Calculated properties

crystal & space group & case & theory & remark & κ$_{L}$ reduction at room temperature [%] & additional thermal resistivity at room temperature [m K/kW] \\
\hline
3C-SiC & F-43m & Fe on Si's site, neutral, 1e20 defects/cm³ & PBEsol (partly with r2SCAN force constants) + T-matrix and Boltzmann transport & the same calculation in r2SCAN missed its lab check; may not be converged in the phonon mesh; from a small supercell, whose images affect the defect strongly & 45 & 1.7 \\
w-AlN & - & substitutional Ag on the Al site (AgAl), charge -2, no free-carrier scattering, 1e20 defects/cm³, averaged over directions & r2SCAN + T-matrix and Boltzmann transport & this method missed its lab check on dopants that give free carriers; the defect's scattering is probably a little low & 66 & 5.6 \\